Computed values

Ta3Nb (Fm-3m) was studied in DFT-PBE (remark: doubtful: it includes the strain energy of another functional's geometry), where its alloy formation energy referenced to the Im-3m phases of niobium and tantalum equals 1.935 meV per atom.